Calculated properties

r2SCAN gives MnPtAu2 (space group I4/mmm, no. 139) a Mn 3d PDOS at E_F (states/eV/Mn atom) of 0.22, a Pt 5d PDOS at E_F (states/eV/Pt atom) of 0.30 and an Au 5d PDOS at E_F (states/eV/Au atom) of 0.088.

r2SCAN gives Ir2InSi (space group P2/m, no. 10) an Ir 5d PDOS at E_F (states/eV/Ir atom) of 0.19, an In 5s PDOS at E_F (states/eV/In atom) of 0.032, an In 5p PDOS at E_F (states/eV/In atom) of 0.13 and a Si 3p PDOS at E_F (states/eV/Si atom) of 0.089.

r2SCAN gives Ca2Ni4PdAs3 (space group P-4m2, no. 115) a Ca 3d PDOS at E_F (states/eV/Ca atom) of 0.29, a Ni 3d PDOS at E_F (states/eV/Ni atom) of 0.88, a Pd 4d PDOS at E_F (states/eV/Pd atom) of 0.58, an As 4s PDOS at E_F (states/eV/As atom) of 0.038 and an As 4p PDOS at E_F (states/eV/As atom) of 0.50.

r2SCAN+rVV10 gives La6As5S (space group C2/m) a La 5d PDOS at E_F (states/eV/La atom) of 0.31, a La 4f PDOS at E_F (states/eV/La atom) of 0.038, an As 4s PDOS at E_F (states/eV/As atom) of 0.001, an As 4p PDOS at E_F (states/eV/As atom) of 0.055 and a S 3p PDOS at E_F (states/eV/S atom) of 0.028.

r2SCAN gives Ti3NbIn2N2 (space group P3m1, no. 156) a Ti 3d PDOS at E_F (states/eV/Ti atom) of 0.98, a Nb 4d PDOS at E_F (states/eV/Nb atom) of 0.80, an In 5s PDOS at E_F (states/eV/In atom) of 0.012, an In 5p PDOS at E_F (states/eV/In atom) of 0.14 and a N 2p PDOS at E_F (states/eV/N atom) of 0.057.

r2SCAN predicts that VCuAu (space group P4/nmm, no. 129) has a V 3d PDOS at E_F (states/eV/V atom) of 0.96, a Cu 3d PDOS at E_F (states/eV/Cu atom) of 0.091 and an Au 5d PDOS at E_F (states/eV/Au atom) of 0.12.

r2SCAN gives Mn2CrGeSe6 (space group R3, no. 146) a Mn 3d PDOS at E_F (states/eV/Mn atom) of 0.22, a Cr 3d PDOS at E_F (states/eV/Cr atom) of 0.20, a Ge 4s PDOS at E_F (states/eV/Ge atom) of 0.17, a Ge 4p PDOS at E_F (states/eV/Ge atom) of 0.038 and a Se 4p PDOS at E_F (states/eV/Se atom) of 0.27.

r2SCAN gives Mg11In9Ga4 (space group Cmmm, no. 65) an In 5s PDOS at E_F (states/eV/In atom) of 0.11, an In 5p PDOS at E_F (states/eV/In atom) of 0.38, a Ga 4s PDOS at E_F (states/eV/Ga atom) of 0.10 and a Ga 4p PDOS at E_F (states/eV/Ga atom) of 0.41.

r2SCAN predicts that Mg3Au4Ga (space group P4/mmm, no. 123) has an Au 5d PDOS at E_F (states/eV/Au atom) of 0.054, a Ga 4s PDOS at E_F (states/eV/Ga atom) of 0.093 and a Ga 4p PDOS at E_F (states/eV/Ga atom) of 0.41.

r2SCAN gives Sr2PdCu3Sn4 (space group P-4m2, no. 115) a Sr 4d PDOS at E_F (states/eV/Sr atom) of 0.43, a Pd 4d PDOS at E_F (states/eV/Pd atom) of 0.29, a Cu 3d PDOS at E_F (states/eV/Cu atom) of 0.12, a Sn 5s PDOS at E_F (states/eV/Sn atom) of 0.067 and a Sn 5p PDOS at E_F (states/eV/Sn atom) of 0.51.

r2SCAN predicts that Mg2TiAl5 (space group I4/mmm) has a Ti 3d PDOS at E_F (states/eV/Ti atom) of 0.93 and an Al 3p PDOS at E_F (states/eV/Al atom) of 0.23.

r2SCAN predicts that YNiGa3 (space group Pnma, no. 62) has an Y 4d PDOS at E_F (states/eV/Y atom) of 0.54, a Ni 3d PDOS at E_F (states/eV/Ni atom) of 0.35, a Ga 4s PDOS at E_F (states/eV/Ga atom) of 0.030 and a Ga 4p PDOS at E_F (states/eV/Ga atom) of 0.21.

r2SCAN+U predicts that AlCrTiO6 (space group P42nm) has an Al 3p PDOS at E_F (states/eV/Al atom) of 0.006, a Cr 3d PDOS at E_F (states/eV/Cr atom) of 0.21, a Ti 3d PDOS at E_F (states/eV/Ti atom) of 0.013 and an O 2p PDOS at E_F (states/eV/O atom) of 0.030.

r2SCAN gives Mg2NiPt (space group Fm-3m, no. 225) a Ni 3d PDOS at E_F (states/eV/Ni atom) of 0.55 and a Pt 5d PDOS at E_F (states/eV/Pt atom) of 0.17.

r2SCAN+U predicts that Sr3Fe2TiO9 (space group P-3m1, no. 164) has a Sr 4d PDOS at E_F (states/eV/Sr atom) of 0.002, a Fe 3d PDOS at E_F (states/eV/Fe atom) of 0.064, a Ti 3d PDOS at E_F (states/eV/Ti atom) of 0.014 and an O 2p PDOS at E_F (states/eV/O atom) of 0.10.

r2SCAN predicts that alpha-PuSi2 has a Pu 6d PDOS at E_F (states/eV/Pu atom) of 0.21, a Pu 5f PDOS at E_F (states/eV/Pu atom) of 0.97 and a Si 3p PDOS at E_F (states/eV/Si atom) of 0.084.

r2SCAN gives Y2Pt3Al (space group P63/mmc) an Y 4d PDOS at E_F (states/eV/Y atom) of 0.51, a Pt 5d PDOS at E_F (states/eV/Pt atom) of 0.20 and an Al 3p PDOS at E_F (states/eV/Al atom) of 0.63.

r2SCAN gives MgTi2Ga2 (space group P4/mbm, no. 127) a Ti 3d PDOS at E_F (states/eV/Ti atom) of 0.71, a Ga 4s PDOS at E_F (states/eV/Ga atom) of 0.006 and a Ga 4p PDOS at E_F (states/eV/Ga atom) of 0.081.

r2SCAN predicts that Nb2PtAu (space group Cmmm) has a Nb 4d PDOS at E_F (states/eV/Nb atom) of 0.74, a Pt 5d PDOS at E_F (states/eV/Pt atom) of 0.30 and an Au 5d PDOS at E_F (states/eV/Au atom) of 0.15.

r2SCAN+rVV10 gives Rb4RhAsCl12 (space group P4/mmm, no. 123) a Rh 4d PDOS at E_F (states/eV/Rh atom) of 1.46, an As 4s PDOS at E_F (states/eV/As atom) of 0.65, an As 4p PDOS at E_F (states/eV/As atom) of 0.003 and a Cl 3p PDOS at E_F (states/eV/Cl atom) of 0.23.

r2SCAN gives SrCaCu (space group C2/m, no. 12) a Sr 4d PDOS at E_F (states/eV/Sr atom) of 0.76, a Ca 3d PDOS at E_F (states/eV/Ca atom) of 0.56 and a Cu 3d PDOS at E_F (states/eV/Cu atom) of 0.048.

r2SCAN+rVV10 gives TaNb5Te12 (space group C2/m) a Ta 5d PDOS at E_F (states/eV/Ta atom) of 0.99, a Nb 4d PDOS at E_F (states/eV/Nb atom) of 1.20, a Te 5s PDOS at E_F (states/eV/Te atom) of 0.009 and a Te 5p PDOS at E_F (states/eV/Te atom) of 0.24.

r2SCAN gives HfPdZn11 (space group C2/m, no. 12) a Hf 5d PDOS at E_F (states/eV/Hf atom) of 0.99, a Pd 4d PDOS at E_F (states/eV/Pd atom) of 0.17 and a Zn 3d PDOS at E_F (states/eV/Zn atom) of 0.007.

r2SCAN predicts that ZrVSn (space group P4/nmm, no. 129) has a Zr 4d PDOS at E_F (states/eV/Zr atom) of 0.61, a V 3d PDOS at E_F (states/eV/V atom) of 0.72, a Sn 5s PDOS at E_F (states/eV/Sn atom) of 0.004 and a Sn 5p PDOS at E_F (states/eV/Sn atom) of 0.11.